| Crystal | Symmetry | Functional | Shear modulus [GPa] | Young's modulus [GPa] |
|---|---|---|---|---|
| Fe4Ir | I4/m | r²SCAN | 88 | 230 |
| SrNiIr | Imma, no. 74 | r²SCAN | 47 | 125 |
| K₂BaSnTe₄ | I4̄2m, no. 121 | r²SCAN+rVV10 | 6 | 16 |
| kesterite-type Cu₂ZnSnS₄ | - | r²SCAN+rVV10 | 32 | 84 |
| HfW2N | P4/nmm | r²SCAN | 146 | 375 |
| La₃Ni₂Ga₃ | C2/m, no. 12 | r²SCAN | 29 | 75 |
| Tb₅SiTe₄ | I4/m, no. 87 | r²SCAN+rVV10 | 37 | 94 |
| Sc₂MgO | P6₃/mmc, no. 194 | r²SCAN | 45 | 114 |
| Tl2V3O8 | P4bm | r²SCAN+U | 17 | 46 |
| Sc₆Ga₂O | P3̄m1, no. 164 | r²SCAN+rVV10 | 58 | 142 |
| ScAgAl5 | P4/mmm | r²SCAN | 43 | 112 |
| Ti₃NbC₂ | R3̄m, no. 166 | DFT-LDA | 60 | 162 |